According to r²SCAN+U, Be3 Ge3 Mn4 O12 S1 (P-43n, #218) has a stiffness coefficient c11 of 153 GPa, a stiffness coefficient c12 of 90.9 GPa and a stiffness coefficient c44 of 48.1 GPa. At the r²SCAN+rVV10 level, F5 K1 N1 (C2/m, #12) shows a stiffness coefficient c44 of 0.5 GPa, a stiffness coefficient c55 of 5.2 GPa, a stiffness coefficient c66 of 10.0 GPa, a stiffness coefficient c15 of 0.7 GPa, a stiffness coefficient c25 of -0.4 GPa and a stiffness coefficient c35 of 1.4 GPa. At the DFT-r2SCAN level, Ir1 Ni1 Pt1 Ru1 (P4mm, #99) shows a stiffness coefficient c11 of 566 GPa, a stiffness coefficient c12 of 133 GPa, a stiffness coefficient c13 of 197 GPa, a stiffness coefficient c33 of 401 GPa, a stiffness coefficient c44 of 172 GPa and a stiffness coefficient c66 of 140 GPa. According to DFT-r2SCAN, Cu1 F1 O3 P1 (P-1, #2) has a stiffness coefficient c24 of -5.6 GPa, a stiffness coefficient c25 of 5.6 GPa, a stiffness coefficient c26 of -3.8 GPa, a stiffness coefficient c34 of -2.2 GPa, a stiffness coefficient c35 of 3.3 GPa and a stiffness coefficient c36 of 1.7 GPa. At the r²SCAN+U level, Na4UMo4O16 (I41/a) shows a stiffness coefficient c16 of -6.5 GPa. At the r²SCAN+rVV10 level, C12H36Cl3CrO6S6 (R-3) shows a stiffness coefficient c11 of 26.4 GPa, a stiffness coefficient c12 of 14.9 GPa, a stiffness coefficient c13 of 11.8 GPa, a stiffness coefficient c33 of 13.2 GPa, a stiffness coefficient c44 of 10.8 GPa and a stiffness coefficient c14 of -0.8 GPa. According to DFT-r2SCAN, Cs2AlP3O10 (P21/c) has a stiffness coefficient c11 of 46.3 GPa, a stiffness coefficient c12 of 21.2 GPa, a stiffness coefficient c13 of 16.3 GPa, a stiffness coefficient c22 of 40.7 GPa, a stiffness coefficient c23 of 24.4 GPa and a stiffness coefficient c33 of 89.8 GPa. According to DFT-r2SCAN, Al5 Mg7 Sr1 (Imm2, #44) has a stiffness coefficient c11 of 95.8 GPa, a stiffness coefficient c12 of 31.8 GPa, a stiffness coefficient c13 of 27.5 GPa, a stiffness coefficient c22 of 99.1 GPa, a stiffness coefficient c23 of 19.1 GPa and a stiffness coefficient c33 of 101 GPa. At the DFT-r2SCAN level, Ag1 Ga2 Pd8 (C2/m, #12) shows a stiffness coefficient c46 of 11.3 GPa. According to r²SCAN+rVV10, Pb2 Te3 (C2/c, #15) has a stiffness coefficient c11 of 49.1 GPa, a stiffness coefficient c12 of 32.2 GPa, a stiffness coefficient c13 of 12.6 GPa, a stiffness coefficient c22 of 42.7 GPa, a stiffness coefficient c23 of 25.9 GPa and a stiffness coefficient c33 of 52.7 GPa. At the r²SCAN+rVV10 level, Al2 Se2 Te2 Zn1 (C2, #5) shows a stiffness coefficient c46 of 0.0 GPa. According to DFT-r2SCAN, Ca1 Rh4 Si3 (P4/mmm, #123) has a stiffness coefficient c11 of 249 GPa, a stiffness coefficient c12 of 139 GPa, a stiffness coefficient c13 of 93.3 GPa, a stiffness coefficient c33 of 228 GPa, a stiffness coefficient c44 of 56.4 GPa and a stiffness coefficient c66 of 133 GPa. At the DFT-r2SCAN level, Mo3 P2 V1 (Immm, #71) shows a stiffness coefficient c11 of 353 GPa, a stiffness coefficient c12 of 165 GPa, a stiffness coefficient c13 of 159 GPa, a stiffness coefficient c22 of 403 GPa, a stiffness coefficient c23 of 152 GPa and a stiffness coefficient c33 of 547 GPa. According to DFT-r2SCAN, Al1 Au3 Y2 Zn4 (P-4m2, #115) has a stiffness coefficient c11 of 105 GPa, a stiffness coefficient c12 of 93.6 GPa, a stiffness coefficient c13 of 96.4 GPa, a stiffness coefficient c33 of 145 GPa, a stiffness coefficient c44 of 38.6 GPa and a stiffness coefficient c66 of 41.4 GPa. At the r²SCAN+U+rVV10 level, F12 Ni1 Sb2 (P-1, #2) shows a stiffness coefficient c45 of 0.7 GPa, a stiffness coefficient c46 of -1.4 GPa and a stiffness coefficient c56 of -5.4 GPa. At the r²SCAN+rVV10 level, As1 Ca2 Sb1 Zn1 (P21/m, #11) shows a stiffness coefficient c44 of 25.9 GPa, a stiffness coefficient c55 of 7.2 GPa, a stiffness coefficient c66 of 28.9 GPa, a stiffness coefficient c15 of 10.9 GPa, a stiffness coefficient c25 of 1.3 GPa and a stiffness coefficient c35 of -4.6 GPa.